compound, case, functional, remark, "Hf 4f7/2 BE (vs. E_vac of the adsorbate-free surface, one-point calibration to experiment) [eV]"
"hydroxylated monoclinic HfO2(-111), with 2.3 terminal OH and 2.3 bridging OH per nm²", "surface Hf atom (bonded to 6 O, and to N of the adsorbate; 1.5 Å below the adsorbate-free surface's top heavy atom) beside intact adsorbed HNEt2, coverage 0.76 per nm²", r2SCAN ΔSCF on r2SCAN+rVV10 geometries, "its lab check passed, but had no case like this; its calibration, in a metal, may not carry over; less sure for a transition metal in a compound", 21.49